According to LAK on r2SCAN geometries, an O atom (bonded to 1 In, 1 Ga and 2 Zn at 1.89 to 2.19 Å) in a-In–Ga–Zn–O with cation ratio In:Ga:Zn = 2:1:2 (quenched, defect-free, sample ID 4) (remark: such values missed their lab check; a learned potential made the glass) has a quadrupole coupling C_Q of ¹⁷O of 3.12 MHz.

At the LAK on r2SCAN geometries level, an O atom (bonded to 1 In and 3 Zn; 3.51 Å from the defect) at interstitial H (charge +1; as a hydroxyl; nearest metals Zn at 2.4 Å, Zn at 2.4 Å, In at 2.5 Å, Zn at 2.8 Å and In at 2.9 Å) in a-In–Ga–Zn–O with cation ratio In:Ga:Zn = 5:1:6 (remark: such values missed their lab check; a learned potential made the glass) shows a quadrupole coupling C_Q of ¹⁷O of -2.82 MHz.

According to LAK on r2SCAN geometries, an O atom (bonded to 2 In and 2 Zn; 3.40 Å from the defect) at interstitial H (charge -1; as a hydroxyl; nearest metals In at 2.7 Å, In at 2.7 Å, In at 2.9 Å, In at 3.1 Å and Zn at 3.1 Å) in amorphous ternary oxide containing indium and zinc in a mole ratio of 1 to 1 (remark: such values missed their lab check; a learned potential made the glass; it may ionize in a larger cell; metals trap two of the electrons, and in HSE06 such forms are almost never as stable as charge +1; includes a lasting rearrangement of the glass) has a quadrupole coupling C_Q of ¹⁷O of -2.16 MHz.

According to DFT (r2SCAN), an O atom (bonded to 4 Zn at 1.91 to 2.05 Å) in amorphous ternary oxide containing indium and zinc in a mole ratio of 1 to 3 (quenched, defect-free, sample ID 1) (remark: such values missed their lab check; a learned potential made the glass) has a quadrupole coupling C_Q of ¹⁷O of -2.33 MHz and a field-gradient asymmetry η of 0.52.

According to DFT (r2SCAN), an O atom (bonded to 1 In, 1 Ga and 1 Zn; 3.47 Å from the defect) at an O vacancy holding one H (charge -1; as H on metal; the missing O was bonded to 3 In and 1 Ga; nearest metals Ga at 2.0 Å, Ga at 2.2 Å, In at 2.3 Å, In at 2.3 Å and In at 2.9 Å) in amorphous InGaZnO4 (remark: such values missed their lab check; a learned potential made the glass; metals trap two of the electrons, and in HSE06 such forms are almost never as stable as charge +1; includes a lasting rearrangement of the glass) has a quadrupole coupling C_Q of ¹⁷O of 5.14 MHz and a field-gradient asymmetry η of 0.62.

At the HSE06 on r2SCAN geometries level, an O atom (bonded to 3 In; 3.76 Å from the defect) at interstitial H (charge -1; as H on metal; nearest metals Zn at 1.7 Å, Ga at 1.7 Å, Zn at 2.3 Å, Zn at 2.7 Å and Ga at 3.1 Å) in amorphous In-Ga-Zn oxide (In:Ga:Zn = 4:1:1) (remark: such values missed their lab check; a learned potential made the glass; usually not the lowest form at this charge) shows a quadrupole coupling C_Q of ¹⁷O of 4.31 MHz.

At the LAK on r2SCAN geometries level, an O atom (bonded to 3 In and 1 Zn; 2.60 Å from the defect) at an O vacancy holding two H (charge 0; as two H on metals; the missing O was bonded to 4 In and 1 Zn; nearest metals Zn at 1.7 Å, In at 2.4 Å, In at 2.6 Å, In at 2.7 Å and In at 2.7 Å) in amorphous ternary oxide containing indium and zinc in a mole ratio of 5 to 1 (remark: such values missed their lab check; a learned potential made the glass) shows a quadrupole coupling C_Q of ¹⁷O of -1.99 MHz.

At the DFT (r2SCAN) level, an O atom (bonded to 2 In and 2 Ga; 3.86 Å from the defect) at an O vacancy holding two H (charge 0; as two H on metals; the missing O was bonded to 3 In; nearest metals In at 1.9 Å, In at 2.1 Å, In at 2.1 Å, In at 3.7 Å and In at 3.7 Å) in amorphous ternary oxide containing indium and gallium in a mole ratio of 3 to 1 (remark: such values missed their lab check; a learned potential made the glass; the sign means little, as η is near 1) shows a quadrupole coupling C_Q of ¹⁷O of -2.89 MHz and a field-gradient asymmetry η of 0.94.

According to DFT (r2SCAN), an O atom (bonded to 3 In and 1 Zn; 3.37 Å from the defect) at interstitial H (charge -1; as H on metal; nearest metals In at 1.7 Å, Zn at 2.3 Å, Ga at 3.0 Å, In at 3.4 Å and In at 3.4 Å) in a-In–Ga–Zn–O with cation ratio In:Ga:Zn = 2:1:1 (remark: such values missed their lab check; a learned potential made the glass; usually not the lowest form at this charge) has a quadrupole coupling C_Q of ¹⁷O of 3.29 MHz and a field-gradient asymmetry η of 0.28.

At the LAK on r2SCAN geometries level, an O atom (bonded to 4 Zn; 2.98 Å from the defect) at an O vacancy (charge +2; the missing O was bonded to 2 Ga and 1 Zn; nearest metals Ga at 1.9 Å, Ga at 2.0 Å, Zn at 2.2 Å, Zn at 3.1 Å and Ga at 3.2 Å) in amorphous Ga-Zn oxide (Ga:Zn = 1:1) (remark: such values missed their lab check; a learned potential made the glass) shows a quadrupole coupling C_Q of ¹⁷O of -2.25 MHz.

At the DFT (r2SCAN) level, an O atom (bonded to 3 Ga at 1.85 to 1.97 Å) in amorphous Ga2O3 (defect-free, quenched sample 3) (remark: such values missed their lab check; a learned potential made the glass) shows a quadrupole coupling C_Q of ¹⁷O of 5.96 MHz and a field-gradient asymmetry η of 0.56.

At the LAK on r2SCAN geometries level, an O atom (bonded to 3 In; 3.02 Å from the defect) at an O vacancy (charge +2; the missing O was bonded to 3 In and 1 Zn; nearest metals In at 2.3 Å, In at 2.3 Å, Zn at 2.6 Å, In at 2.6 Å and In at 3.7 Å) in a-In–Ga–Zn–O with cation ratio In:Ga:Zn = 5:1:3 (remark: such values missed their lab check; a learned potential made the glass) shows a quadrupole coupling C_Q of ¹⁷O of 3.77 MHz.

At the LAK on r2SCAN geometries level, an O atom (bonded to 2 Ga and 1 Zn; 2.83 Å from the defect) at an O vacancy holding one H (charge +1; as H on metal; the missing O was bonded to 1 Ga and 2 Zn; nearest metals Ga at 1.8 Å, Zn at 2.0 Å, Zn at 2.5 Å, Zn at 3.5 Å and Zn at 3.7 Å) in amorphous In-Ga-Zn oxide (In:Ga:Zn = 1:1:2) (remark: such values missed their lab check; a learned potential made the glass) shows a quadrupole coupling C_Q of ¹⁷O of 5.30 MHz.

According to LAK on r2SCAN geometries, an O atom (bonded to 3 In; 3.91 Å from the defect) at interstitial H (charge -1; as H on metal; nearest metals In at 1.8 Å, In at 1.9 Å, In at 3.2 Å, In at 3.3 Å and In at 3.4 Å) in In<sub>2</sub>O<sub>3</sub> in the amorphous phase (remark: such values missed their lab check; a learned potential made the glass; usually not the lowest form at this charge; includes a lasting rearrangement of the glass) has a quadrupole coupling C_Q of ¹⁷O of 3.64 MHz.

According to LAK on r2SCAN geometries, an O atom (bonded to 1 Ga and 2 Zn; 3.56 Å from the defect) at interstitial H (charge +1; as a hydroxyl; nearest metals Ga at 2.4 Å, Ga at 2.5 Å, Ga at 2.5 Å, Ga at 2.7 Å and In at 3.2 Å) in a-In–Ga–Zn–O with cation ratio In:Ga:Zn = 1:3:2 (remark: such values missed their lab check; a learned potential made the glass) has a quadrupole coupling C_Q of ¹⁷O of 4.74 MHz.

According to LAK on r2SCAN geometries, an O atom (bonded to 2 Ga and 2 Zn; 3.08 Å from the defect) at an O vacancy holding one H (charge +1; as H on metal; the missing O was bonded to 3 Ga; nearest metals Ga at 1.9 Å, Ga at 2.4 Å, Ga at 2.6 Å, Ga at 3.0 Å and Zn at 3.3 Å) in amorphous ternary oxide containing gallium and zinc in a mole ratio of 2 to 1 (remark: such values missed their lab check; a learned potential made the glass; includes a lasting rearrangement of the glass) has a quadrupole coupling C_Q of ¹⁷O of -3.09 MHz.

At the LAK on r2SCAN geometries level, an O atom (bonded to 1 In and 2 Ga at 1.84 to 2.11 Å) in amorphous ternary oxide containing indium and gallium in a mole ratio of 1 to 1 (quenched, defect-free, sample ID 1) (remark: such values missed their lab check; a learned potential made the glass) shows a quadrupole coupling C_Q of ¹⁷O of 4.81 MHz.

At the HSE06 on r2SCAN geometries level, an O atom (bonded to 1 Ga and 2 Zn; 2.66 Å from the defect) at interstitial H (charge -1; as a hydroxyl; nearest metals Zn at 2.4 Å, Zn at 2.5 Å, Ga at 2.8 Å, Ga at 2.9 Å and Zn at 2.9 Å) in amorphous In-Ga-Zn oxide (In:Ga:Zn = 1:3:6) (remark: such values missed their lab check; a learned potential made the glass; it may ionize in a larger cell; metals trap two of the electrons, and in HSE06 such forms are almost never as stable as charge +1) shows a quadrupole coupling C_Q of ¹⁷O of 4.96 MHz.

According to DFT (r2SCAN), an O atom (bonded to 1 Ga and 2 Zn; to 1 Ga and 3 Zn without the defect; 1.49 Å from the defect) at interstitial H (charge +1; as a hydroxyl; nearest metals Ga at 2.3 Å, Ga at 2.3 Å, Zn at 2.4 Å, Zn at 2.5 Å and In at 2.6 Å) in a-In–Ga–Zn–O with cation ratio In:Ga:Zn = 2:2:1 (remark: such values missed their lab check; a learned potential made the glass; includes a lasting rearrangement of the glass; the sign means little, as η is near 1) has a quadrupole coupling C_Q of ¹⁷O of -3.42 MHz and a field-gradient asymmetry η of 0.93.

According to r2SCAN with semicore states, an O atom (bonded to 1 Ga and 3 Zn at 1.86 to 2.09 Å) in a-In–Ga–Zn–O with cation ratio In:Ga:Zn = 1:1:4 (quenched, defect-free, sample ID 4) (remark: such values missed their lab check; a learned potential made the glass) has a quadrupole coupling C_Q of ¹⁷O of -3.19 MHz.

According to HSE06 on r2SCAN geometries, an O atom (bonded to 1 In, 1 Ga and 1 Zn at 1.85 to 2.08 Å) in a-In–Ga–Zn–O with cation ratio In:Ga:Zn = 4:2:3 (quenched, defect-free, sample ID 2) (remark: such values missed their lab check; a learned potential made the glass) has a quadrupole coupling C_Q of ¹⁷O of 4.22 MHz.

At the HSE06 on r2SCAN geometries level, an O atom (bonded to 1 Ga and 2 Zn; 2.95 Å from the defect) at an O vacancy holding two H (charge 0; as two H on metals; the missing O was bonded to 1 In, 1 Ga and 2 Zn; nearest metals Ga at 1.9 Å, Zn at 2.1 Å, Zn at 2.1 Å, In at 2.4 Å and Zn at 3.3 Å) in amorphous In-Ga-Zn oxide (In:Ga:Zn = 2:1:3) (remark: such values missed their lab check; a learned potential made the glass) shows a quadrupole coupling C_Q of ¹⁷O of -3.67 MHz.

According to DFT (r2SCAN), an O atom (bonded to 3 In and 1 Zn; 2.68 Å from the defect) at interstitial H (charge -1; as a hydroxyl; nearest metals In at 2.3 Å, Zn at 2.3 Å, In at 2.4 Å, In at 2.5 Å and In at 2.9 Å) in amorphous ternary oxide containing indium and zinc in a mole ratio of 2 to 1 (remark: such values missed their lab check; a learned potential made the glass; it may ionize in a larger cell; metals trap two of the electrons, and in HSE06 such forms are almost never as stable as charge +1; includes a lasting rearrangement of the glass) has a quadrupole coupling C_Q of ¹⁷O of 2.87 MHz and a field-gradient asymmetry η of 0.85.

At the DFT (r2SCAN) level, an O atom (bonded to 4 In; 3.94 Å from the defect) at interstitial H (charge -1; as H on metal; nearest metals In at 1.9 Å, In at 2.3 Å, In at 2.9 Å, Ga at 3.1 Å and Ga at 3.4 Å) in a-In–Ga–Zn–O with cation ratio In:Ga:Zn = 10:1:1 (remark: such values missed their lab check; a learned potential made the glass; usually not the lowest form at this charge) shows a quadrupole coupling C_Q of ¹⁷O of 1.48 MHz and a field-gradient asymmetry η of 0.66.